Relaxed structures from a DFT study of an SnS-type monolayer of PbSnSeTe (Sn and Se above, Pb and Te below)

They can include metastable forms, forms that only their symmetry keeps from distorting, and reference structures, such as a clean host or a free molecule. Many lattices were held, and may come from another functional.

A free-standing sheet (1 Pb, 1 Se, 1 Sn and 1 Te atoms), loosely relaxed in r2SCAN+rVV10 with the lattice free:
4
Lattice="4.6968 0 0 0 4.3876 0 0 0 18" pbc="T T F"
Te 0.088 0 7.546
Pb 2.562 2.194 7.613
Se 2.331 2.194 10.39
Sn 0.524 0 10.451

A free-standing sheet (1 Pb, 1 Se, 1 Sn and 1 Te atoms), relaxed in r2SCAN+rVV10 with the lattice free:
4
Lattice="4.6798 0 0 0 4.3948 0 0 0 17" pbc="T T F"
Te 0.092 0 7.047
Pb 2.55 2.197 7.118
Sn 0.515 0 9.948
Se 2.33 2.197 9.893

A free-standing sheet (1 Pb, 1 Se, 1 Sn and 1 Te atoms), relaxed in r2SCAN+rVV10:
4
Lattice="4.6798 0 0 0 4.3948 0 0 0 17" pbc="T T F"
Te 0.201 0 7.01
Pb 2.541 2.197 7.172
Sn 0.201 0 9.901
Se 2.541 2.197 9.932

A free-standing sheet (1 Pb, 1 Se, 1 Sn and 1 Te atoms), relaxed in r2SCAN+rVV10:
4
Lattice="4.6798 0 0 0 4.3948 0 0 0 17" pbc="T T F"
Te 0.092 0 7.05
Pb 2.549 2.197 7.119
Se 2.33 2.197 9.894
Sn 0.516 0 9.951

A free-standing sheet (1 Pb, 1 Se, 1 Sn and 1 Te atoms), relaxed in r2SCAN+rVV10:
4
Lattice="4.6798 0 0 0 4.3948 0 0 0 17" pbc="T T F"
Te 1.036 0 6.619
Pb 2.84 2.197 7.661
Sn 0.06 0 9.473
Se 1.55 2.197 10.247

A free-standing sheet (1 Pb, 1 Se, 1 Sn and 1 Te atoms), relaxed in r2SCAN+rVV10 with the lattice free:
4
Lattice="4.473 0 0 0 4.473 0 0 0 17" pbc="T T F"
Te 0.193 0 6.993
Pb 2.429 2.237 7.174
Sn 0.193 0 9.902
Se 2.429 2.237 9.946

A free-standing sheet (1 Pb, 1 Se, 1 Sn and 1 Te atoms), relaxed in r2SCAN+rVV10 with the lattice free:
4
Lattice="4.5172 0.0292 0 0.0292 4.5172 0 0 0 17" pbc="T T F"
Te 0.164 4.459 7.027
Pb 2.461 2.268 7.139
Sn 0.384 0.191 9.932
Se 2.345 2.152 9.916

A free-standing sheet (1 Pb, 1 Se, 1 Sn and 1 Te atoms), relaxed in r2SCAN+rVV10:
4
Lattice="4.6798 0 0 0 4.3948 0 0 0 17" pbc="T T F"
Te 0.201 4.319 7.032
Pb 2.541 2.18 7.145
Sn 0.201 0.271 9.926
Se 2.541 2.019 9.912

A free-standing sheet (1 Pb, 1 Se, 1 Sn and 1 Te atoms), relaxed in r2SCAN+rVV10 while held at one point of the path of reversal:
4
Lattice="4.6798 0 0 0 4.3948 0 0 0 17" pbc="T T F"
Te 0.188 0 7.008
Pb 2.575 2.197 7.165
Sn 0.345 0 9.91
Se 2.378 2.197 9.932

A free-standing sheet (1 Pb, 1 Se, 1 Sn and 1 Te atoms), relaxed in r2SCAN+rVV10 while held at one point of the path of reversal:
4
Lattice="4.6798 0 0 0 4.3948 0 0 0 17" pbc="T T F"
Te 0.168 0.044 7.05
Pb 2.562 2.21 7.179
Se 2.402 2.295 9.949
Sn 0.355 4.241 9.95

A free-standing sheet (1 Pb, 1 Se, 1 Sn and 1 Te atoms), relaxed in r2SCAN+rVV10:
4
Lattice="4.6798 0 0 0 4.3948 0 0 0 17" pbc="T T F"
Te 0.311 0 7.049
Pb 2.533 2.197 7.12
Se 2.753 2.197 9.895
Sn 4.568 0 9.951

A free-standing sheet (1 Pb, 1 Se, 1 Sn and 1 Te atoms), relaxed in r2SCAN with the lattice free:
4
Lattice="4.7373 0 0 0 4.4053 0 0 0 17" pbc="T T F"
Te 0.081 0 7.055
Pb 2.598 2.203 7.111
Se 2.338 2.203 9.883
Sn 0.536 0 9.952

A free-standing sheet (1 Pb, 1 Se, 1 Sn and 1 Te atoms), relaxed in r2SCAN:
4
Lattice="4.7373 0 0 0 4.4053 0 0 0 17" pbc="T T F"
Te 0.204 0 7.007
Pb 2.573 2.203 7.164
Sn 0.204 0 9.894
Se 2.573 2.203 9.921

A free-standing sheet (1 Pb, 1 Se, 1 Sn and 1 Te atoms), relaxed in r2SCAN:
4
Lattice="4.7373 0 0 0 4.4053 0 0 0 17" pbc="T T F"
Te 0.08 0 7.053
Pb 2.598 2.203 7.106
Se 2.338 2.203 9.878
Sn 0.537 0 9.95

A free-standing sheet (1 Pb, 1 Se, 1 Sn and 1 Te atoms), relaxed in r2SCAN:
4
Lattice="4.7373 0 0 0 4.4053 0 0 0 17" pbc="T T F"
Te 1.066 0 6.619
Pb 2.859 2.203 7.674
Sn 0.073 0 9.459
Se 1.554 2.203 10.248

A free-standing sheet (1 Pb, 1 Se, 1 Sn and 1 Te atoms), relaxed in r2SCAN with the lattice free:
4
Lattice="4.4948 0 0 0 4.4948 0 0 0 17" pbc="T T F"
Te 0.194 0 6.99
Pb 2.441 2.247 7.163
Sn 0.194 0 9.898
Se 2.441 2.247 9.936

A free-standing sheet (1 Pb, 1 Se, 1 Sn and 1 Te atoms), relaxed in r2SCAN with the lattice free:
4
Lattice="4.5454 0.0334 0 0.0334 4.5454 0 0 0 17" pbc="T T F"
Te 0.165 4.483 7.026
Pb 2.483 2.289 7.128
Sn 0.396 0.201 9.929
Se 2.351 2.157 9.904

A free-standing sheet (1 Pb, 1 Se, 1 Sn and 1 Te atoms), relaxed in r2SCAN:
4
Lattice="4.7373 0 0 0 4.4053 0 0 0 17" pbc="T T F"
Te 0.204 4.327 7.031
Pb 2.573 2.188 7.136
Sn 0.204 0.288 9.919
Se 2.573 2.008 9.9

A free-standing sheet (1 Pb, 1 Se, 1 Sn and 1 Te atoms), relaxed in r2SCAN while held at one point of the path of reversal:
4
Lattice="4.7373 0 0 0 4.4053 0 0 0 17" pbc="T T F"
Te 0.198 0 7.004
Pb 2.598 2.203 7.158
Sn 0.341 0 9.902
Se 2.416 2.203 9.923

A free-standing sheet (1 Pb, 1 Se, 1 Sn and 1 Te atoms), relaxed in r2SCAN while held at one point of the path of reversal:
4
Lattice="4.7373 0 0 0 4.4053 0 0 0 17" pbc="T T F"
Te 0.169 0.055 7.056
Pb 2.59 2.216 7.174
Se 2.444 2.331 9.942
Sn 0.35 4.208 9.952

A free-standing sheet (1 Pb, 1 Se, 1 Sn and 1 Te atoms), relaxed in r2SCAN:
4
Lattice="4.7373 0 0 0 4.4053 0 0 0 17" pbc="T T F"
Te 0.327 0 7.051
Pb 2.547 2.203 7.107
Sn 4.609 0 9.949
Se 2.807 2.203 9.879

A free-standing sheet (1 Pb, 1 Se, 1 Sn and 1 Te atoms), relaxed in PBEsol with the lattice free:
4
Lattice="4.5349 0 0 0 4.3878 0 0 0 17" pbc="T T F"
Te 0.127 0 6.968
Pb 2.455 2.194 7.188
Sn 0.434 0 9.881
Se 2.301 2.194 9.963

A free-standing sheet (1 Pb, 1 Se, 1 Sn and 1 Te atoms), relaxed in PBEsol:
4
Lattice="4.5349 0 0 0 4.3878 0 0 0 17" pbc="T T F"
Te 0.195 0 6.99
Pb 2.463 2.194 7.245
Sn 0.195 0 9.895
Se 2.463 2.194 10.009

A free-standing sheet (1 Pb, 1 Se, 1 Sn and 1 Te atoms), relaxed in PBEsol:
4
Lattice="4.5349 0 0 0 4.3878 0 0 0 17" pbc="T T F"
Te 0.127 0 7.002
Pb 2.455 2.194 7.223
Sn 0.433 0 9.916
Se 2.301 2.194 9.998

A free-standing sheet (1 Pb, 1 Se, 1 Sn and 1 Te atoms), relaxed in PBEsol:
4
Lattice="4.5349 0 0 0 4.3878 0 0 0 17" pbc="T T F"
Te 0.923 0 6.63
Pb 2.767 2.194 7.606
Sn 0.045 0 9.528
Se 1.581 2.194 10.235

A free-standing sheet (1 Pb, 1 Se, 1 Sn and 1 Te atoms), relaxed in PBEsol with the lattice free:
4
Lattice="4.4216 0 0 0 4.4216 0 0 0 17" pbc="T T F"
Te 0.19 0 6.974
Pb 2.401 2.211 7.25
Sn 0.19 0 9.893
Se 2.401 2.211 10.021

A free-standing sheet (1 Pb, 1 Se, 1 Sn and 1 Te atoms), relaxed in PBEsol with the lattice free:
4
Lattice="4.4517 0.0221 0 0.0221 4.4517 0 0 0 17" pbc="T T F"
Te 0.172 4.411 6.994
Pb 2.422 2.232 7.231
Sn 0.338 0.148 9.909
Se 2.329 2.139 10.006

A free-standing sheet (1 Pb, 1 Se, 1 Sn and 1 Te atoms), relaxed in PBEsol:
4
Lattice="4.5349 0 0 0 4.3878 0 0 0 17" pbc="T T F"
Te 0.195 4.333 6.997
Pb 2.463 2.182 7.231
Sn 0.195 0.208 9.907
Se 2.463 2.053 10.003

A free-standing sheet (1 Pb, 1 Se, 1 Sn and 1 Te atoms), relaxed in PBEsol while held at one point of the path of reversal:
4
Lattice="4.5349 0 0 0 4.3878 0 0 0 17" pbc="T T F"
Te 0.156 0 7.016
Pb 2.472 2.194 7.254
Sn 0.371 0 9.928
Se 2.317 2.193 10.026

A free-standing sheet (1 Pb, 1 Se, 1 Sn and 1 Te atoms), relaxed in PBEsol:
4
Lattice="4.5349 0 0 0 4.3878 0 0 0 17" pbc="T T F"
Te 0.263 0 7.002
Pb 2.471 2.194 7.223
Sn 4.492 0 9.916
Se 2.625 2.194 9.998

A free-standing sheet (1 Pb, 1 Se, 1 Sn and 1 Te atoms), relaxed in LDA with the lattice free:
4
Lattice="4.4818 0 0 0 4.3513 0 0 0 17" pbc="T T F"
Te 0.125 0 6.983
Pb 2.427 2.176 7.19
Sn 0.418 0 9.879
Se 2.284 2.176 9.949

A free-standing sheet (1 Pb, 1 Se, 1 Sn and 1 Te atoms), relaxed in LDA:
4
Lattice="4.4818 0 0 0 4.3513 0 0 0 17" pbc="T T F"
Te 0.193 0 7.005
Pb 2.434 2.176 7.245
Sn 0.193 0 9.894
Se 2.434 2.176 9.994

A free-standing sheet (1 Pb, 1 Se, 1 Sn and 1 Te atoms), relaxed in LDA:
4
Lattice="4.4818 0 0 0 4.3513 0 0 0 17" pbc="T T F"
Te 0.126 0 7.016
Pb 2.427 2.176 7.225
Sn 0.417 0 9.912
Se 2.284 2.176 9.984

A free-standing sheet (1 Pb, 1 Se, 1 Sn and 1 Te atoms), relaxed in LDA:
4
Lattice="4.4818 0 0 0 4.3513 0 0 0 17" pbc="T T F"
Te 0.931 0 6.648
Pb 2.762 2.176 7.621
Sn 0.016 0 9.516
Se 1.545 2.176 10.216

A free-standing sheet (1 Pb, 1 Se, 1 Sn and 1 Te atoms), relaxed in LDA with the lattice free:
4
Lattice="4.3823 0 0 0 4.3823 0 0 0 17" pbc="T T F"
Te 0.189 0 6.99
Pb 2.38 2.191 7.25
Sn 0.189 0 9.892
Se 2.38 2.191 10.005

A free-standing sheet (1 Pb, 1 Se, 1 Sn and 1 Te atoms), relaxed in LDA with the lattice free:
4
Lattice="4.4081 0.0193 0 0.0193 4.4081 0 0 0 17" pbc="T T F"
Te 0.168 4.367 7.009
Pb 2.398 2.209 7.232
Sn 0.328 0.139 9.906
Se 2.312 2.123 9.991

A free-standing sheet (1 Pb, 1 Se, 1 Sn and 1 Te atoms), relaxed in LDA:
4
Lattice="4.4818 0 0 0 4.3513 0 0 0 17" pbc="T T F"
Te 0.193 4.296 7.012
Pb 2.434 2.165 7.232
Sn 0.193 0.196 9.905
Se 2.434 2.046 9.988

A free-standing sheet (1 Pb, 1 Se, 1 Sn and 1 Te atoms), relaxed in LDA while held at one point of the path of reversal:
4
Lattice="4.4818 0 0 0 4.3513 0 0 0 17" pbc="T T F"
Te 0.148 0 7.032
Pb 2.44 2.176 7.254
Sn 0.368 4.351 9.927
Se 2.297 2.176 10.01

A free-standing sheet (1 Pb, 1 Se, 1 Sn and 1 Te atoms), relaxed in LDA:
4
Lattice="4.4818 0 0 0 4.3513 0 0 0 17" pbc="T T F"
Te 0.261 0 7.017
Pb 2.441 2.176 7.224
Sn 4.45 0 9.913
Se 2.584 2.176 9.983

A free-standing sheet (4 Pb, 4 Se, 4 Sn and 4 Te atoms), loosely relaxed in r2SCAN+rVV10:
16
Lattice="9.3596 0 0 0 8.7896 0 0 0 17" pbc="T T F"
Te 0.083 0.022 6.982
Te 4.765 0.141 6.987
Te 4.763 4.416 6.984
Te 0.085 4.536 6.989
Pb 2.376 2.277 7.154
Pb 7.154 2.277 7.152
Pb 2.474 6.672 7.152
Pb 7.056 6.672 7.154
Sn 0.083 0.329 9.91
Se 2.11 2.275 9.936
Se 7.416 2.275 9.935
Sn 0.083 4.221 9.915
Sn 4.763 4.728 9.912
Se 2.736 6.673 9.935
Se 6.79 6.673 9.936
Sn 4.763 8.62 9.913

A free-standing sheet (4 Pb, 4 Se, 4 Sn and 4 Te atoms), loosely relaxed in r2SCAN+rVV10:
16
Lattice="9.3596 0 0 0 8.7896 0 0 0 17" pbc="T T F"
Te 0.173 4.339 6.993
Te 4.778 4.341 6.987
Te 0.098 8.735 6.988
Te 4.853 8.733 6.992
Pb 7.154 2.12 7.094
Pb 2.477 2.163 7.094
Pb 2.474 6.515 7.094
Pb 7.157 6.557 7.094
Se 2.478 1.959 9.873
Se 7.153 2.323 9.873
Sn 5.194 4.338 9.9
Sn 9.114 4.338 9.905
Se 7.155 6.354 9.874
Se 2.475 6.717 9.873
Sn 0.518 8.733 9.901
Sn 4.437 8.732 9.904
